amorphous HfO2 with 6.7×10¹⁴ OH/cm², reaction [C6H5N]H* + LaCp3 → [C6H5N]La(C5H5)2* + CpH (LaCp3 = tris(cyclopentadienyl)lanthanum) at a full inhibitor layer of aniline (bound by aniline + OH* → C6H6N* + H2O; 4.2 per nm²), less one molecule per cell,, 1.19 nm² cell, gas at 10 Pa by transition-state theory on HSE06-D3(BJ)//r2SCAN+rVV10 (remark: not checked against measurements; one patch of a glass that a learned potential made; with estimated vibrations) → log10 of the net rate per site in s⁻¹ at 150 °C, for this reaction in the absence of competing ones -13.8, log10 of the net rate per site in s⁻¹ at 250 °C, for this reaction in the absence of competing ones -11.7, log10 of the net rate per site in s⁻¹ at 350 °C, for this reaction in the absence of competing ones -10.3